According to r2SCAN meta-GGA, Tb$_{12}$P$_3$Se$_{10}$ (No. 2) has an average volume per atom of 25 Å³/atom.

According to r2SCAN, from the optical spectrum, MgZr3Ni8 (R3m) has a free-carrier plasma frequency ω$_p$ of 2.26 eV.

According to r2SCAN+U, delafossite copper scandium oxide (No. 166) (temperature: 300) has a κ$_{ph}$ ∥ c (300 K, BTE, r2SCAN with Hubbard U) of 32.29 W m⁻¹ K⁻¹.

According to Boltzmann equation in r2SCAN+U, RbCrTiV$_2$O$_8$ (No. 8) (temperature: 300) (remark: without scattering by spins) has an average lattice thermal conductivity at room temperature from the Boltzmann transport equation with r2SCAN+U of 8.17 W m⁻¹ K⁻¹, a lowest directional κ$_L$ at room temperature (r²SCAN+U) of 4.51 W m⁻¹ K⁻¹ and a κ$_{lat}$ anisotropy (most conductive over least conductive direction) at room temperature calculated with r2SCAN+U of 3.3.

At the r2SCAN+rVV10 level, aluminum antimonide (No. 55) (temperature: 300) shows a κ$_{ph}$ ∥ c (300 K, BTE, r2SCAN) of 24.80 W m⁻¹ K⁻¹. Experiment gives AlSb (sphalerite, F-43m) a thermal conductivity of 60 W/(m K) (300 K).

At the r2SCAN meta-GGA level, Na$_2$ScInS$_4$ (No. 166) shows an average volume per atom of 21 Å³/atom.

According to r2SCAN meta-GGA, NiHfGe$_2$O$_7$ (No. 1) has a magnetization M of 0.0 μ_B/atom.

According to HSE06+D3, PtGa$_2$Te$_4$ (No. 164) has a calculated energy band gap of 0.0 eV.

At the r2SCAN meta-GGA level, the (001) Ca$_2$La$_3$GeAs$_2$N surface (No. 63) shows a surface energy per unit area of 0.9 J m⁻².

According to G0W0 from r2SCAN, with spin-orbit coupling where it matters, at 300 K, Ga$_2$GeSe (No. 33) (start: r²SCAN, carriers: electrons) has a conduction-band density of states mass from G₀W₀ of 0.07 mₑ.

According to r2SCAN+rVV10, SrCaPbSe$_3$ (No. 107) has an enthalpy of formation of -1.8 eV atom⁻¹.

According to AMSET without the carriers' screening of phonons (r2SCAN's bands fitted to HSE06's, with spin-orbit coupling), In$_2$Al$_2$GeTe$_4$ (No. 5) (temperature: 600, bands: hse06, carriers: electrons, doping: 19) has a ratio of POP to total scattering rate for electrons in the pristine crystal at T = 600 K of 83 %, a Fröhlich scattering rate for electrons in the pristine material at 600 K of 69.0 per ps, an electrical conductivity at an electron concentration of 10¹⁹ cm⁻³ and 600 K (AMSET) of 74 S/cm and an AMSET thermopower at n = 10¹⁹ cm⁻³ and T = 600 K of -397 μV/K.

At the r2SCAN meta-GGA level, the (11$\bar{2}$3) CaAl$_3$ surface (No. 194) shows a surface energy per unit area of 0.9 J m⁻².

At the r2SCAN+U level, LiAlTi$_2$V$_2$O$_8$ (No. 20) shows an average volume per atom of 10 Å³/atom.

At the r2SCAN meta-GGA level, VCoB3 (Cmcm) shows a density ρ of 5.83 g/cm^3, a ΔE vs. competing phases of 290 meV per atom, a cohesive energy of 5.88 eV atom⁻¹ and a D(E$_F$) of 0.47 per eV per atom.

At the r2SCAN meta-GGA level, Mn$_3$As (No. 63) shows an average volume per atom of 15 Å³/atom.

According to r2SCAN meta-GGA, LiBa$_2$Sr$_2$CeCd$_4$As$_7$ (No. 160) has a bulk elastic modulus of 51 GPa.

According to r2SCAN+rVV10, GaAl4P5 (Cmc21) has an average volume per atom of 20 Å³/atom.

At the r2SCAN meta-GGA level, RhIr$_4$ (No. 87) shows an enthalpy of formation of 0.0 eV atom⁻¹.

At the DFT (PBEsol) level, the (311) surface of Y4ZrRuRhN (C2) shows a surface energy per unit area of 1.4 J m⁻².

At the r2SCAN+rVV10 level, K2CuHgSiAs3 (Pm) shows an enthalpy of formation of -0.2 eV atom⁻¹.

According to r2SCAN meta-GGA, Li$_5$SiSb$_4$ (No. 12) has a density ρ of 4.48 g/cm^3, a ΔE vs. competing phases of 134 meV per atom, a cohesive energy of 2.64 eV atom⁻¹ and a D(E$_F$) of 0.17 per eV per atom.

According to r2SCAN meta-GGA, epsilon-vanadyl phosphate (No. 9) has a lattice thermal conductivity along the most conductive direction at room temperature (BTE, r2SCAN) of 9.00 W m⁻¹ K⁻¹.

At the HSE06 hybrid DFT level, Li$_2$Nb$_4$O$_{11}$ (No. 161) shows an enthalpy of formation of -2.6 eV atom⁻¹.